* Ba6AuScHf2Ti2O18 (I4/mmm): r²SCAN mass density 7.31 g/cm³, ΔE vs. competing phases 11 meV atom⁻¹, atomisation energy per atom 6.22 eV per atom
* tetragonal TiTaBi2 (P4bm, tetragonal): r²SCAN+rVV10 mass density 11.85 g/cm³, ΔE vs. competing phases 60 meV atom⁻¹, atomisation energy per atom 4.68 eV per atom, D(EF) 0.50 per eV per atom
* Sc2Se3 (Fddd): r²SCAN mass density 4.47 g/cm³, ΔE vs. competing phases -100 meV atom⁻¹, atomisation energy per atom 5.10 eV per atom [expt.: density 4.55 g/cm³ (Sc2S3 type, orthorhombic, 298 K), cohesive energy 4.91 eV per atom (heats of formation)]
* rhombohedral SnIrTeSe6 (R-3, rhombohedral): r²SCAN+rVV10 mass density 6.81 g/cm³, ΔE vs. competing phases 15 meV atom⁻¹, atomisation energy per atom 3.59 eV per atom